DFT results

PBE+D3(BJ) gives InGaS3 [Cc] an effective mass of electrons of 0.24 m_0.
LDA predicts that alpha-CsPbI3 [Pm-3m] has an effective mass of electrons of 0.16 m_0.
PBE gives Al1 In1 O6 Sc2 [Cm] an effective mass of electrons of 0.57 m_0.
PBE predicts that Ag1 Bi1 K2 [Cmcm] has an effective mass of electrons of 0.16 m_0.
PBEsol predicts that a 2D sheet of silicon arsenide (SiAs) has an effective mass of electrons of 0.23 m_0.
MS2 predicts that a 2D sheet of P-gold(I) bromide (1-layer) (remark: doubtful) has an effective mass of electrons of 1.74 m_0.
r2SCAN+D3(BJ) predicts that a 2D sheet of In2 S1 Se1 [P6_3mc] (1-layer) has an effective mass of electrons of 0.23 m_0.
PBEsol gives B2 Nb1 O8 Ta1 [I-4m2] (remark: doubtful) an effective mass of electrons of 3.68 m_0.
r2SCAN+D3(BJ) predicts that a 2D sheet of bismuth telluroiodide (BiTeI) [P6_3mc] (thickness of 2 layers) has an effective mass of electrons of 0.30 m_0.
SCAN predicts that As1 Li2 P1 Zn2 [P-4m2] has an effective mass of electrons of 0.29 m_0.
r2SCAN+D3(BJ) gives Ga2 S1 Se1 [P6_3mc] an effective mass of electrons of 0.47 m_0.
r2SCAN predicts that Al1 Ga2 In1 S6 [R3] has an effective mass of electrons of 0.13 m_0.